Simulation summary

Sc₃Pd₂Cu (space group No. 123), (110) surface, 4.6 Å thick film
functional: TM
remark: doubtful: it includes the strain energy of another functional's geometry
surface energy: 1.51 J/m2

TiSiGe (space group P2/c), (001) surface, 8.4 Å film
functional: r²SCAN
surface energy: 1.73 J/m2

SrY₄In₅ (space group No. 123), (101) surface, 11.1 Å thick film
functional: HSE12s
remark: doubtful: it includes the strain energy of another functional's geometry
surface energy: 1.05 J/m2

Au₂Ag₃ (space group No. 71), (010) surface, 8.2 Å thick film
functional: GGA-PBEsol
surface energy: 1.15 J/m2

lead monotelluride (space group No. 194), (112̄0) surface, 11.2 Å thick film
functional: r²SCAN
surface energy: 0.37 J/m2

tellurium (space group No. 152), (0001) surface, 4.0 Å thick film
functional: DFT-LDA
surface energy: 0.70 J/m2

SrAgBi (space group P63mc), (11-20) surface, 9.8 Å film
functional: r²SCAN
remark: doubtful: it includes the strain energy of another functional's geometry
surface energy: 0.66 J/m2

Sr₂ScBiO₆ (space group No. 148), (112̄0) surface, 8.7 Å thick film
functional: GGA-PBEsol
surface energy: 1.12 J/m2